Calculations on Ag on Ga's site in wurtzite GaN (P63mc) (charge -1, spin 1/2, about C3v symmetry, nucleus: Ga with 4 N at 1.95 to 1.96 Å, 7.3 Å from the atom with the most spin) with DD-PBE0 on HSE06 geometries (remark: the isotropic part lacks core polarization) yield an isotropic ⁶⁹Ga hyperfine coupling a of 10.4 MHz and an axial ⁶⁹Ga hyperfine coupling b (A∥ = a + 2b) of 0.90 MHz.
Calculations on beryllium at the gallium position neighboring a hydrogen interstitial defect in beta-gallium oxide (C2/m) (charge +1, spin 1/2, on the Ga site with 4 O at a mean 1.84 Å, about C1 symmetry, nucleus: Ga with 4 O at 1.83 to 1.87 Å, 3.23 Å from the atom with the most spin) with DD-PBE0 on HSE06 geometries (remark: the isotropic part lacks core polarization) yield an isotropic ⁶⁹Ga hyperfine coupling a of -25.3 MHz and an axial ⁶⁹Ga hyperfine coupling b (A∥ = a + 2b) of 0.54 MHz.